Calculated properties

LDA on r²SCAN+rVV10 geometries predicts that a free-standing rutile (P42/mnm) GeO2(110) slab with 6 cation layers (2×1 cell, bare, doped with 1 Si for Ge per 36 Å² cell, dopants in the outermost cation layer) (remark: the same calculation in r2SCAN+rVV10 missed its lab check) has a segregation energy relative to the film center (negative = favorable) of 0.192 eV per Si.
r²SCAN+rVV10 predicts that an antipolar Pbca Hf0.5Zr0.5O2 (001) slab in vacuum (6 cation layers) (indexed on a 10.0 × 5.2 × 5.1 Å cell, Hf and Zr in alternate planes, bare, doped with 1 Si for Hf per 53 Å² cell, dopants in the second cation layer) (remark: this method missed its lab check) has a segregation energy relative to the film center (negative = favorable) of -1.377 eV per Si.
LDA on r²SCAN+rVV10 geometries gives a free-standing (111) film of 6 cation layers cut from monoclinic (P21/c) ZrO2 (bare, doped with 1 Si for Zr per 49 Å² cell, dopants in the outermost cation layer) (remark: the same calculation in r2SCAN+rVV10 missed its lab check) a segregation energy relative to the film center (negative = favorable) of -1.811 eV per Si.